| crystal | symmetry | case | method | remark | result |
|---|---|---|---|---|---|
| Rb3PtH5 | P4/mbm, No. 127 | Au atom occupying a Pt lattice site, 1 out of 4 | revTPSS | - | net spin moment of the cell 1 μB; largest spin moment on one atom 0.083 μB |
| Zr4Pd2BiSb5 | I-42m, No. 121 | - | DFT (r2SCAN) | - | density 8.442 g/cm³; mean distance to the nearest neighbour 2.923 Å; lattice constant a 5.633 Å; lattice constant c 17.30 Å; mean distance from Sb to its 5 nearest neighbours 2.977 Å; mean distance from Bi to its 5 nearest neighbours 2.863 Å |
| SrPt2CuGa(100) | I-4m2, No. 119 | 8.3 Å thick layer | MS-PBEl | - | calculated band gap 0.00 eV |
| Zr4Co7Ge6 | Im-3m, No. 229 | Pb atom occupying a Ge lattice site, 1 out of 12 | hybrid DFT (HSE06) | - | substitution energy 2.27 eV |
| CsRbNbI6 | F-43m, No. 216 | - | DFT (r2SCAN) | doubtful: the cell and its end members may not have kept one structure | energy of mixing from Cs2NbI6 and Rb2NbI6 in the Fm-3m structure 0.625 meV/atom |
| SrScAgSSe2 | Cmcm, No. 63 | - | DFT (r2SCAN) | - | mean electron mass 0.75 electron masses |
| MnBiSe2Br(001) | Pnma, No. 62 | 12.7 Å thick layer | hybrid DFT (HSE06) | not the ground state | net moment 1.00 μB per atom |
| Cu2GeS2Se(010) | Imm2, No. 44 | 11.2 Å thick layer | hybrid DFT (HSE06) | - | calculated smallest direct gap 0.843 eV |